At the r²SCAN level, lead zinc telluride (PbZnTe2) (C2/m, monoclinic) shows a cell length a of 7.136 Å, a lattice parameter b of 14.33 Å, a c of 7.687 Å, a mass density of 6.801 g/cm³, a mean nearest-neighbour (NN) spacing of 2.761 Å and a lattice parameter β (conventional cell) of 100.5 deg. According to r²SCAN, platinum nickel germanide (PtNi2Ge4) (R-3m, rhombohedral) (biaxially strained by +1.2% in the (0001) plane) has a cell length a of 3.863 Å, a c of 25.24 Å, a mass density of 9.210 g/cm³, a mean nearest-neighbour (NN) spacing of 2.460 Å, a smallest first-neighbour distance of platinum of 2.557 Å and a longest Pt–X distance (X = first-shell neighbor) of 2.603 Å.